Calculated properties

Formula  System  Theory  Remark  Result
bare amorphous InGaZnO4  surface O atom (bonded to Ga, and to Zr of the adsorbate; 0.3 Å above the adsorbate-free surface's top heavy atom) beside reacted ZrCp(NMe2)3 (split into C9H17N2Zr (on O and Zn) and C2H6N (on Ga)), coverage 0.86 per nm²  HSE06 ΔSCF on r²SCAN+rVV10 geometries  its lab check passed, but had no case like this; one small patch, and a learned potential made the glass; other products may be lower  E_B(O 1s) (adsorbate-free surface E_vac = 0, calibrated to one experimental line) 536.46 eV; binding energy offset of the oxygen 1s photoemission peak from the substrate's own peak 0.41 eV
SiO2(101) (α-cristobalite, single SiOH: 4.9 nm⁻²)  surface O atom (bonded to H and Si, and to Zr of the adsorbate; donating an H bond to O; level with the adsorbate-free surface's top heavy atom) beside the adsorbed product of the step O-SiMe3* + ZrCl4 → O-ZrCl3* + SiMe3Cl (earlier: SiMe3(NMe2) binds at O-H and loses NMe2 as HNMe2), coverage 0.61 per nm²  PBEsol ΔSCF on r²SCAN+rVV10 geometries  its lab check passed, but had no case like this; the product may have lower forms  E_B(O 1s) (adsorbate-free surface E_vac = 0, calibrated to one experimental line) 539.16 eV; binding energy offset of the oxygen 1s photoemission peak from the substrate's own peak 1.22 eV
amorphous HfO2 with 6.7 OH per nm²  O atom (in CHO2; bonded to C, and to Hf of the surface; one of 2 alike) of reacted HCOOH (split into CHO2 (on Hf) and H (on O)), coverage 0.84 per nm²  HSE06 ΔSCF on r²SCAN+rVV10 geometries  its lab check passed, but had no case like this; one small patch, and a learned potential made the glass; other products may be lower  E_B(O 1s) (adsorbate-free surface E_vac = 0, calibrated to one experimental line) 536.28 eV; binding energy offset of the oxygen 1s photoemission peak from the substrate's own peak 1.94 eV
bare MgO(100) surface  surface O atom (bonded to 5 Mg, and to In of the adsorbate; 0.2 Å above the adsorbate-free surface's top heavy atom) beside intact adsorbed InMe3, coverage 0.71 per nm²  PBEsol ΔSCF on r²SCAN+rVV10 geometries  its lab check passed, but had no case like this  E_B(O 1s) (adsorbate-free surface E_vac = 0, calibrated to one experimental line) 534.33 eV; binding energy offset of the oxygen 1s photoemission peak from the substrate's own peak 0.29 eV
Ru(0001), with a quarter layer of O in hcp hollows (2×2)  O atom (in C9H9O3Ru; bonded to C) of the adsorbed product of the step Ru(dmbd)(CO)3 → C9H9O3Ru* + H* (Ru(dmbd)(CO)3 dissociates at a C-H bond of one of the diene's methyls; dmbd = 2,3-dimethylbutadiene), coverage 0.99 per nm²  PBEsol ΔSCF on r²SCAN+rVV10 geometries  its lab check passed, but had no case like this; the product may have lower forms  O 1s core-level binding energy (CLBE, Fermi-level reference, aligned to one measured peak) 533.15 eV
Si(100)-(2×1), with one OH and one H on each dimer, and every OH on the same side of the row  O atom (in MoO2; bonded to Mo; one of 2 alike) of the adsorbed product of the step O-H* + O-MoO2Cl* → (O)2MoO2* + HCl (earlier: MoO2Cl2 binds at O-H and loses Cl as HCl), coverage 0.85 per nm²  r²SCAN ΔSCF on r²SCAN+rVV10 geometries  its lab check passed, but had no case like this; the product may have lower forms; less sure, as electrons probably drifted into a level that the hole pulls down  E_B(O 1s) (adsorbate-free surface E_vac = 0, calibrated to one experimental line) 535.15 eV
Ir(111), with a quarter layer of O in fcc hollows (2×2)  O atom (bonded to C, and to Ir of the surface) of intact adsorbed CF3COOH, coverage 0.98 per nm²  PBEsol ΔSCF on r²SCAN+rVV10 geometries  its lab check passed, but had no case like this; at best metastable, as a reacted form is lower; a bond of the surface opens  O 1s core-level binding energy (CLBE, Fermi-level reference, aligned to one measured peak) 530.54 eV
monoclinic ZrO2(-111) hydroxylated to 4.5 bridged OH groups/nm²  surface O atom (bonded to 3 Zr, and to Hf of the adsorbate; 1.2 Å below the adsorbate-free surface's top heavy atom) beside the adsorbed product of the step O-HfCl3* + H2O → O-HfCl2(OH)* + HCl (earlier: HfCl4 binds at O-H and loses Cl as HCl), coverage 0.75 per nm²  PBEsol ΔSCF on r²SCAN+rVV10 geometries  its lab check passed, but had no case like this; the product may have lower forms  E_B(O 1s) (adsorbate-free surface E_vac = 0, calibrated to one experimental line) 534.67 eV; binding energy offset of the oxygen 1s photoemission peak from the substrate's own peak -0.16 eV
amorphous Al2O3 with 7.2 OH per nm²  surface O atom (bonded to 3 Al; 2.8 Å below the surface's top heavy atom; O-Al 1.76 to 1.85 Å; one of 6 alike)  r²SCAN ΔSCF on r²SCAN+rVV10 geometries  one small patch, and a learned potential made the glass; the surface is metastable, as it has a lower form  O 1s core ionization energy (vacuum-level reference, calibrated using one measured peak) 536.76 eV; binding energy offset of the oxygen 1s photoemission peak from the substrate's own peak 0.73 eV; O 1s initial-state shift vs. the substrate line 0.48 eV; final-state component of the O 1s CLS (referenced to the substrate line) 0.25 eV
adsorbate-free (111) surface of CoSi2 with Si/Co/Si as its top three atomic layers  O atom (bonded to 2 Si and Co of the surface) of reacted O3 (split into 2 × O (on Si) and O (on Co and Si)), coverage 0.91 per nm²  PBEsol ΔSCF on r²SCAN+rVV10 geometries  its lab check passed, but had no case like this; other products may be lower  O 1s core-level binding energy (CLBE, Fermi-level reference, aligned to one measured peak) 531.52 eV
gaseous tetramethoxozirconium (Zr(OMe)4)  O atom (bonded to C and Zr; one of 4 alike), isolated molecule  HSE06 ΔSCF on r²SCAN+rVV10 geometries  its lab check passed, but lacked some of these elements  O 1s core ionization energy (vacuum-level reference, calibrated using one measured peak) 536.77 eV; O 1s CLS relative to O coordinated to 2 H in an isolated H2O molecule -3.13 eV
TiN(111) with a mixed O/OH termination (O:OH = 2:1) filling all sites of the next N layer  surface O atom (bonded to 3 Ti; 0.1 Å below the surface's top heavy atom; one of 8 alike)  RPBE ΔSCF on r²SCAN+rVV10 geometries  its lab check passed, but had no case like this; an idealized termination  O 1s core-level binding energy (CLBE, Fermi-level reference, aligned to one measured peak) 530.04 eV